Compound; Space group; Case; Method; Remark; Result; experimental value
AlGa₂Co(113); Cmcm, #63; -; r²SCAN; -; work function 4.39 eV; -
V3Co2B4; Immm; -; r²SCAN; -; "calculated density 6.47 g/cm³; energy relative to competing phases 57 meV/atom; cohesive energy E_c 5.99 eV/atom; DOS at the Fermi level 0.33 per eV per atom"; -
Ta₂Zn₄O₉; P-3c1, #165; -; HSEsol; -; calculated band gap E_g 4.75 eV; -
gamma-germanium(IV) nitride; -; -; HSE06; -; calculated smallest valence-to-conduction band separation at the same k-point 3.47 eV; -
MgCu₂SiSe₃S; Cm, #8; -; an optimally tuned hybrid (PBE-based); -; "tuned short-range exact-exchange admixture 26.0 %; quadratic spread of the Wannier function used to tune the functional 3.60 Å²"; -
Ta3Ir12As2; C222; -; r²SCAN; -; enthalpy of formation -0.52 eV/atom; -
AlCuY₂; Amm2, #38; -; r²SCAN; the magnetic order is undecided; magnetization M 0.15 μB/atom; -
YCa₄Sb₃(10-10); P-31m, #162; -; r²SCAN; -; surface energy σ 0.69 J m⁻²; -
AgCsTe; P-1, #2; no spin; r2SCAN+rVV10; -; average volume per atom 38.5 Å^3/atom; -
ordered Mg₀.₁₂₅Cd₀.₈₇₅Te; F-43m, #216; -; r2SCAN+rVV10; -; bulk modulus 42 GPa; -
Th₃Sr₂Na₂N₆; R-3m, #166; -; r2SCAN+rVV10; -; enthalpy of formation -1.33 eV/atom; -
Ga2S3; I-42d; -; the Wannier-Mott model (on r2SCAN's masses and permittivity); by the Wannier-Mott model; calculated binding energy of the exciton associated with the optical gap 0.08 eV; -
CdAl4As4S; R3m; -; HSE06; -; calculated band gap E_g 2.26 eV; -
ZrZnGa2; I4/mmm; (107) surface; r²SCAN; -; surface energy σ 1.43 J m⁻²; -
Mg2SnSe4; Cmmm; -; r2SCAN+rVV10; -; enthalpy of formation -1.03 eV/atom; -
SiTeS; I212121; -; r2SCAN+rVV10; -; enthalpy of formation -0.37 eV/atom; -
wurtzite gallium(III) nitride; -; -; r²SCAN; -; "calculated density 6.09 g/cm³; cohesive energy E_c 4.44 eV/atom"; density 6.076 g/cm³ (single crystal, 296 K, Archimedes), cohesive energy 4.48 eV per atom (printed per chemical bond, four bonds per atom pair)
SnPtCa(11-21); P-62m, #189; slab: large; RPBE; -; "H adsorption energy (RPBE) -0.21 eV; adsorption energy of CH₃ calculated with the RPBE functional 0.82 eV; DFT-RPBE adsorption energy of atomic hydrogen minus that of CH₃ -1.03 eV"; -
diamond cubic silicon; Fd-3m, #227; -; derived from a search for surface states (r2SCAN); -; bulk bandgap retention at the surface with a semilocal functional 40 %; -
PtNa₂Te₃; C2/m, #12; -; HSE06; -; calculated band gap E_g 0.71 eV; -
NiTbSiH₂; P6₃/mmc, #194; -; r²SCAN; 4f moments left out; magnetization M 0.00 μB/atom; -
TaSc₂CO₂(10-12); P6₃/mmc, #194; -; r²SCAN; -; surface energy σ 0.83 J m⁻²; -
Fe₃CrAs₄; P-42m, #111; -; r²SCAN; -; "shear modulus of elasticity 9 GPa; E-modulus 23 GPa"; -
Ga₄AuNa₃Si₈O₂₄; P2, #3; -; r²SCAN; -; "shear modulus of elasticity 69 GPa; E-modulus 177 GPa"; -